Calculated properties

| Compound | System | Method | Remark | ΔH_rxn(298 K) [eV] |
|---|---|---|---|---|
| reaction MoH2Cp2(g) + 7 CH3OH(g) → Mo(s) + 7 CO(g) + 10 CH4(g) | - | ωB97M(2) with measured sublimation enthalpies | the same calculation in ωB97M-V missed its lab check | -3.87 |
| reaction Ru(dmpd)2(g) + 14 NH3(g) → Ru(s) + 14 HCN(g) + 25 H2(g) | dmpd: 2,4-dimethylpentadienyl | ωB97M-V with measured sublimation enthalpies | this method missed its lab check | 25.85 |